Relaxed structures from a DFT study of BHF2 adsorbed on Rh(100)

They can include metastable forms and reference structures, such as a clean host or a free molecule. Learned potentials proposed many of the starting structures, and made any amorphous part.

A slab (BF2HRh80), relaxed in rev-vdW-DF2 with the first 48 atoms held:
84
Lattice="10.7803 0 0 0 10.7803 0 0 0 25" pbc="T T F"
Rh 0 0 6
Rh 2.695 0 6
Rh 5.39 0 6
Rh 8.085 0 6
Rh 0 2.695 6
Rh 2.695 2.695 6
Rh 5.39 2.695 6
Rh 8.085 2.695 6
Rh 0 5.39 6
Rh 2.695 5.39 6
Rh 5.39 5.39 6
Rh 8.085 5.39 6
Rh 0 8.085 6
Rh 2.695 8.085 6
Rh 5.39 8.085 6
Rh 8.085 8.085 6
Rh 1.347 1.347 7.906
Rh 4.043 1.347 7.906
Rh 6.738 1.347 7.906
Rh 9.433 1.347 7.906
Rh 1.347 4.043 7.906
Rh 4.043 4.043 7.906
Rh 6.738 4.043 7.906
Rh 9.433 4.043 7.906
Rh 1.347 6.738 7.906
Rh 4.043 6.738 7.906
Rh 6.738 6.738 7.906
Rh 9.433 6.738 7.906
Rh 1.347 9.433 7.906
Rh 4.043 9.433 7.906
Rh 6.738 9.433 7.906
Rh 9.433 9.433 7.906
Rh 0 0 9.811
Rh 2.695 0 9.811
Rh 5.39 0 9.811
Rh 8.085 0 9.811
Rh 0 2.695 9.811
Rh 2.695 2.695 9.811
Rh 5.39 2.695 9.811
Rh 8.085 2.695 9.811
Rh 0 5.39 9.811
Rh 2.695 5.39 9.811
Rh 5.39 5.39 9.811
Rh 8.085 5.39 9.811
Rh 0 8.085 9.811
Rh 2.695 8.085 9.811
Rh 5.39 8.085 9.811
Rh 8.085 8.085 9.811
Rh 1.346 1.346 11.732
Rh 4.044 1.346 11.731
Rh 6.74 1.346 11.73
Rh 9.432 1.346 11.731
Rh 1.346 4.045 11.732
Rh 4.044 4.044 11.731
Rh 6.74 4.044 11.73
Rh 9.432 4.044 11.731
Rh 1.354 6.735 11.736
Rh 4.044 6.739 11.74
Rh 6.731 6.733 11.734
Rh 9.434 6.735 11.738
Rh 1.354 9.435 11.736
Rh 4.044 9.431 11.74
Rh 6.731 9.437 11.735
Rh 9.434 9.436 11.738
Rh 0.011 0.009 13.559
Rh 2.698 0 13.557
Rh 5.384 0.011 13.556
Rh 8.08 0.02 13.556
Rh 2.695 2.695 13.555
Rh 5.392 2.695 13.554
Rh 8.086 2.695 13.554
Rh 10.779 2.695 13.556
Rh 0.01 5.382 13.559
Rh 2.697 5.39 13.557
Rh 5.384 5.379 13.557
Rh 8.08 5.371 13.556
Rh 2.694 8.085 13.56
Rh 5.397 8.085 13.584
Rh 8.122 8.085 13.618
Rh 10.757 8.086 13.572
H 6.779 8.08 14.725
B 9.356 8.098 15.391
F 9.434 6.967 16.128
F 9.424 9.241 16.113

A slab (BF2HRh80), relaxed in rev-vdW-DF2 with the first 48 atoms held:
84
Lattice="10.7803 0 0 0 10.7803 0 0 0 25" pbc="T T F"
Rh 0 0 6
Rh 2.695 0 6
Rh 5.39 0 6
Rh 8.085 0 6
Rh 0 2.695 6
Rh 2.695 2.695 6
Rh 5.39 2.695 6
Rh 8.085 2.695 6
Rh 0 5.39 6
Rh 2.695 5.39 6
Rh 5.39 5.39 6
Rh 8.085 5.39 6
Rh 0 8.085 6
Rh 2.695 8.085 6
Rh 5.39 8.085 6
Rh 8.085 8.085 6
Rh 1.347 1.347 7.906
Rh 4.043 1.347 7.906
Rh 6.738 1.347 7.906
Rh 9.433 1.347 7.906
Rh 1.347 4.043 7.906
Rh 4.043 4.043 7.906
Rh 6.738 4.043 7.906
Rh 9.433 4.043 7.906
Rh 1.347 6.738 7.906
Rh 4.043 6.738 7.906
Rh 6.738 6.738 7.906
Rh 9.433 6.738 7.906
Rh 1.347 9.433 7.906
Rh 4.043 9.433 7.906
Rh 6.738 9.433 7.906
Rh 9.433 9.433 7.906
Rh 0 0 9.811
Rh 2.695 0 9.811
Rh 5.39 0 9.811
Rh 8.085 0 9.811
Rh 0 2.695 9.811
Rh 2.695 2.695 9.811
Rh 5.39 2.695 9.811
Rh 8.085 2.695 9.811
Rh 0 5.39 9.811
Rh 2.695 5.39 9.811
Rh 5.39 5.39 9.811
Rh 8.085 5.39 9.811
Rh 0 8.085 9.811
Rh 2.695 8.085 9.811
Rh 5.39 8.085 9.811
Rh 8.085 8.085 9.811
Rh 1.346 1.349 11.732
Rh 4.045 1.349 11.732
Rh 6.735 1.341 11.736
Rh 9.435 1.341 11.736
Rh 1.346 4.043 11.731
Rh 4.044 4.043 11.731
Rh 6.735 4.042 11.738
Rh 9.436 4.042 11.738
Rh 1.346 6.735 11.73
Rh 4.044 6.735 11.73
Rh 6.733 6.744 11.734
Rh 9.437 6.744 11.735
Rh 1.346 9.432 11.731
Rh 4.044 9.432 11.731
Rh 6.739 9.431 11.74
Rh 9.431 9.431 11.74
Rh 2.695 0 13.555
Rh 8.085 0.001 13.56
Rh 0.009 2.685 13.559
Rh 2.695 2.696 13.556
Rh 5.381 2.685 13.559
Rh 8.085 2.718 13.572
Rh 0.019 5.396 13.556
Rh 2.695 5.389 13.554
Rh 5.371 5.396 13.556
Rh 8.085 5.354 13.619
Rh 0.011 8.091 13.557
Rh 2.695 8.084 13.554
Rh 5.379 8.091 13.557
Rh 8.085 8.079 13.584
Rh 0 10.778 13.557
Rh 5.39 10.778 13.557
H 8.082 6.696 14.725
B 8.081 4.12 15.391
F 6.943 4.043 16.12
F 9.217 4.048 16.123

A slab (BF2HRh80), relaxed in rev-vdW-DF2 with the first 48 atoms held:
84
Lattice="10.7803 0 0 0 10.7803 0 0 0 25" pbc="T T F"
Rh 0 0 6
Rh 2.695 0 6
Rh 5.39 0 6
Rh 8.085 0 6
Rh 0 2.695 6
Rh 2.695 2.695 6
Rh 5.39 2.695 6
Rh 8.085 2.695 6
Rh 0 5.39 6
Rh 2.695 5.39 6
Rh 5.39 5.39 6
Rh 8.085 5.39 6
Rh 0 8.085 6
Rh 2.695 8.085 6
Rh 5.39 8.085 6
Rh 8.085 8.085 6
Rh 1.347 1.347 7.906
Rh 4.043 1.347 7.906
Rh 6.738 1.347 7.906
Rh 9.433 1.347 7.906
Rh 1.347 4.043 7.906
Rh 4.043 4.043 7.906
Rh 6.738 4.043 7.906
Rh 9.433 4.043 7.906
Rh 1.347 6.738 7.906
Rh 4.043 6.738 7.906
Rh 6.738 6.738 7.906
Rh 9.433 6.738 7.906
Rh 1.347 9.433 7.906
Rh 4.043 9.433 7.906
Rh 6.738 9.433 7.906
Rh 9.433 9.433 7.906
Rh 0 0 9.811
Rh 2.695 0 9.811
Rh 5.39 0 9.811
Rh 8.085 0 9.811
Rh 0 2.695 9.811
Rh 2.695 2.695 9.811
Rh 5.39 2.695 9.811
Rh 8.085 2.695 9.811
Rh 0 5.39 9.811
Rh 2.695 5.39 9.811
Rh 5.39 5.39 9.811
Rh 8.085 5.39 9.811
Rh 0 8.085 9.811
Rh 2.695 8.085 9.811
Rh 5.39 8.085 9.811
Rh 8.085 8.085 9.811
Rh 6.736 1.346 11.732
Rh 9.435 1.346 11.732
Rh 1.345 1.354 11.736
Rh 4.045 1.354 11.736
Rh 1.349 4.044 11.74
Rh 4.041 4.044 11.74
Rh 6.736 4.044 11.731
Rh 9.434 4.044 11.731
Rh 1.343 6.731 11.735
Rh 4.047 6.731 11.734
Rh 6.737 6.74 11.73
Rh 9.434 6.74 11.73
Rh 1.345 9.434 11.738
Rh 4.046 9.434 11.738
Rh 6.736 9.432 11.731
Rh 9.434 9.432 11.731
Rh 5.399 0.011 13.559
Rh 10.772 0.01 13.559
Rh 0 2.697 13.557
Rh 2.695 2.694 13.56
Rh 5.39 2.697 13.557
Rh 8.085 2.695 13.555
Rh 2.695 5.396 13.584
Rh 5.402 5.384 13.557
Rh 8.085 5.392 13.554
Rh 10.769 5.384 13.557
Rh 2.695 8.122 13.619
Rh 5.41 8.08 13.556
Rh 8.085 8.086 13.554
Rh 10.761 8.08 13.556
Rh 2.695 10.757 13.572
Rh 8.085 10.779 13.556
H 2.703 6.779 14.725
B 2.697 9.358 15.391
F 1.56 9.435 16.121
F 3.835 9.431 16.121

A slab (BF2HRh80), relaxed in rev-vdW-DF2 with the first 48 atoms held:
84
Lattice="10.7803 0 0 0 10.7803 0 0 0 25" pbc="T T F"
Rh 0 0 6
Rh 2.695 0 6
Rh 5.39 0 6
Rh 8.085 0 6
Rh 0 2.695 6
Rh 2.695 2.695 6
Rh 5.39 2.695 6
Rh 8.085 2.695 6
Rh 0 5.39 6
Rh 2.695 5.39 6
Rh 5.39 5.39 6
Rh 8.085 5.39 6
Rh 0 8.085 6
Rh 2.695 8.085 6
Rh 5.39 8.085 6
Rh 8.085 8.085 6
Rh 1.347 1.347 7.906
Rh 4.043 1.347 7.906
Rh 6.738 1.347 7.906
Rh 9.433 1.347 7.906
Rh 1.347 4.043 7.906
Rh 4.043 4.043 7.906
Rh 6.738 4.043 7.906
Rh 9.433 4.043 7.906
Rh 1.347 6.738 7.906
Rh 4.043 6.738 7.906
Rh 6.738 6.738 7.906
Rh 9.433 6.738 7.906
Rh 1.347 9.433 7.906
Rh 4.043 9.433 7.906
Rh 6.738 9.433 7.906
Rh 9.433 9.433 7.906
Rh 0 0 9.811
Rh 2.695 0 9.811
Rh 5.39 0 9.811
Rh 8.085 0 9.811
Rh 0 2.695 9.811
Rh 2.695 2.695 9.811
Rh 5.39 2.695 9.811
Rh 8.085 2.695 9.811
Rh 0 5.39 9.811
Rh 2.695 5.39 9.811
Rh 5.39 5.39 9.811
Rh 8.085 5.39 9.811
Rh 0 8.085 9.811
Rh 2.695 8.085 9.811
Rh 5.39 8.085 9.811
Rh 8.085 8.085 9.811
Rh 1.349 1.345 11.73
Rh 9.432 1.345 11.73
Rh 4.038 1.354 11.735
Rh 6.742 1.354 11.735
Rh 1.349 4.042 11.731
Rh 4.044 4.041 11.74
Rh 6.736 4.041 11.74
Rh 9.431 4.042 11.731
Rh 1.349 6.739 11.732
Rh 4.04 6.731 11.736
Rh 6.74 6.731 11.736
Rh 9.431 6.739 11.732
Rh 1.349 9.433 11.731
Rh 4.04 9.432 11.738
Rh 6.741 9.432 11.737
Rh 9.431 9.433 11.731
Rh 0 -0.001 13.554
Rh 2.676 0.005 13.556
Rh 8.105 0.005 13.556
Rh 0 2.693 13.554
Rh 2.684 2.701 13.557
Rh 5.39 2.688 13.585
Rh 8.097 2.701 13.557
Rh 0 5.39 13.555
Rh 2.695 5.388 13.557
Rh 5.39 5.391 13.56
Rh 8.085 5.388 13.557
Rh 0 8.086 13.556
Rh 2.687 8.075 13.559
Rh 5.39 8.108 13.571
Rh 8.094 8.075 13.559
Rh 5.391 10.743 13.619
H 5.396 1.305 14.726
B 5.393 9.502 15.39
F 4.257 9.427 16.121
F 6.531 9.427 16.118

A slab (BF2HRh80), relaxed in rev-vdW-DF2 with the first 48 atoms held:
84
Lattice="10.7803 0 0 0 10.7803 0 0 0 25" pbc="T T F"
Rh 0 0 6
Rh 2.695 0 6
Rh 5.39 0 6
Rh 8.085 0 6
Rh 0 2.695 6
Rh 2.695 2.695 6
Rh 5.39 2.695 6
Rh 8.085 2.695 6
Rh 0 5.39 6
Rh 2.695 5.39 6
Rh 5.39 5.39 6
Rh 8.085 5.39 6
Rh 0 8.085 6
Rh 2.695 8.085 6
Rh 5.39 8.085 6
Rh 8.085 8.085 6
Rh 1.347 1.347 7.906
Rh 4.043 1.347 7.906
Rh 6.738 1.347 7.906
Rh 9.433 1.347 7.906
Rh 1.347 4.043 7.906
Rh 4.043 4.043 7.906
Rh 6.738 4.043 7.906
Rh 9.433 4.043 7.906
Rh 1.347 6.738 7.906
Rh 4.043 6.738 7.906
Rh 6.738 6.738 7.906
Rh 9.433 6.738 7.906
Rh 1.347 9.433 7.906
Rh 4.043 9.433 7.906
Rh 6.738 9.433 7.906
Rh 9.433 9.433 7.906
Rh 0 0 9.811
Rh 2.695 0 9.811
Rh 5.39 0 9.811
Rh 8.085 0 9.811
Rh 0 2.695 9.811
Rh 2.695 2.695 9.811
Rh 5.39 2.695 9.811
Rh 8.085 2.695 9.811
Rh 0 5.39 9.811
Rh 2.695 5.39 9.811
Rh 5.39 5.39 9.811
Rh 8.085 5.39 9.811
Rh 0 8.085 9.811
Rh 2.695 8.085 9.811
Rh 5.39 8.085 9.811
Rh 8.085 8.085 9.811
Rh 1.346 1.349 11.731
Rh 4.044 1.349 11.731
Rh 6.739 1.349 11.739
Rh 9.431 1.349 11.739
Rh 1.346 4.045 11.73
Rh 4.044 4.045 11.73
Rh 6.733 4.036 11.735
Rh 9.437 4.036 11.735
Rh 1.346 6.737 11.731
Rh 4.044 6.737 11.731
Rh 6.735 6.739 11.738
Rh 9.436 6.739 11.738
Rh 1.346 9.431 11.732
Rh 4.045 9.431 11.732
Rh 6.735 9.439 11.736
Rh 9.435 9.439 11.736
Rh 0 0.002 13.557
Rh 2.695 0 13.555
Rh 5.39 0.002 13.557
Rh 8.085 -0.001 13.56
Rh 0.011 2.689 13.557
Rh 2.695 2.697 13.554
Rh 5.379 2.689 13.557
Rh 8.085 2.701 13.584
Rh 0.019 5.385 13.556
Rh 2.695 5.391 13.554
Rh 5.371 5.385 13.556
Rh 8.085 5.427 13.618
Rh 0.009 8.096 13.559
Rh 2.695 8.084 13.556
Rh 5.381 8.096 13.559
Rh 8.085 8.062 13.572
H 8.086 4.083 14.725
B 8.083 6.66 15.392
F 6.945 6.737 16.121
F 9.219 6.736 16.123

A slab (BF2HRh80), relaxed in rev-vdW-DF2 with the first 48 atoms held:
84
Lattice="10.7803 0 0 0 10.7803 0 0 0 25" pbc="T T F"
Rh 0 0 6
Rh 2.695 0 6
Rh 5.39 0 6
Rh 8.085 0 6
Rh 0 2.695 6
Rh 2.695 2.695 6
Rh 5.39 2.695 6
Rh 8.085 2.695 6
Rh 0 5.39 6
Rh 2.695 5.39 6
Rh 5.39 5.39 6
Rh 8.085 5.39 6
Rh 0 8.085 6
Rh 2.695 8.085 6
Rh 5.39 8.085 6
Rh 8.085 8.085 6
Rh 1.347 1.347 7.906
Rh 4.043 1.347 7.906
Rh 6.738 1.347 7.906
Rh 9.433 1.347 7.906
Rh 1.347 4.043 7.906
Rh 4.043 4.043 7.906
Rh 6.738 4.043 7.906
Rh 9.433 4.043 7.906
Rh 1.347 6.738 7.906
Rh 4.043 6.738 7.906
Rh 6.738 6.738 7.906
Rh 9.433 6.738 7.906
Rh 1.347 9.433 7.906
Rh 4.043 9.433 7.906
Rh 6.738 9.433 7.906
Rh 9.433 9.433 7.906
Rh 0 0 9.811
Rh 2.695 0 9.811
Rh 5.39 0 9.811
Rh 8.085 0 9.811
Rh 0 2.695 9.811
Rh 2.695 2.695 9.811
Rh 5.39 2.695 9.811
Rh 8.085 2.695 9.811
Rh 0 5.39 9.811
Rh 2.695 5.39 9.811
Rh 5.39 5.39 9.811
Rh 8.085 5.39 9.811
Rh 0 8.085 9.811
Rh 2.695 8.085 9.811
Rh 5.39 8.085 9.811
Rh 8.085 8.085 9.811
Rh 1.348 1.348 11.734
Rh 4.042 1.347 11.735
Rh 6.737 1.347 11.733
Rh 9.433 1.348 11.733
Rh 1.347 4.043 11.734
Rh 4.042 4.042 11.734
Rh 6.737 4.043 11.733
Rh 9.433 4.043 11.734
Rh 1.347 6.738 11.734
Rh 4.043 6.738 11.733
Rh 6.738 6.738 11.734
Rh 9.433 6.738 11.736
Rh 1.348 9.433 11.734
Rh 4.043 9.433 11.734
Rh 6.738 9.433 11.734
Rh 9.433 9.433 11.734
Rh 0 0 13.556
Rh 2.695 0 13.559
Rh 5.39 0 13.558
Rh 8.085 0.001 13.557
Rh -0.001 2.694 13.555
Rh 2.695 2.695 13.558
Rh 5.39 2.696 13.558
Rh 8.085 2.694 13.556
Rh 0.002 5.389 13.558
Rh 2.696 5.39 13.556
Rh 5.389 5.39 13.556
Rh 8.083 5.388 13.557
Rh 0.003 8.087 13.557
Rh 2.696 8.085 13.557
Rh 5.389 8.085 13.557
Rh 8.083 8.088 13.557
F 9.392 6.823 16.651
B 9.267 6.271 17.851
F 10.268 5.53 18.295
H 8.284 6.444 18.507
